DFT results

Crystal & Method & Remark & Energy of the surface-bond-breaking configuration relative to the lowest-energy intact configuration [eV] \\
\hline
4-atom Pt cluster on β-Si3N4(10-10) with 4.5 NH2 and 4.5 NH per nm² & r2SCAN+rVV10 & this method missed its lab check; reactions weren't searched for, so a lower one may exist & -0.69 \\
W_5 on single-layer MoTe2 & r2SCAN+rVV10 & this method missed its lab check; reactions weren't searched for, so a lower one may exist & -10.98 \\